Computed values

Within HSE06, As_Si in Zr3SiC (Cmcm, No. 63) (x_As = 16.7%) is found to have a D(E) averaged from about 0.4 eV below to about 0.4 eV above E_F of 0.423 states/eV per atom.
Within MACE-MPA-0 (machine-learned potential), ordered YGa0.2Al0.8 (P4/mmm, No. 123) is found to have a C44 of 53.50 GPa, a ν (Hill average) of 0.264, a polycrystalline longitudinal elastic wave velocity v_l of 5.069 km s⁻¹, a polycrystalline shear wave velocity of 2.871 km s⁻¹ and a θ_D from the mean sound velocity of 330.8 K.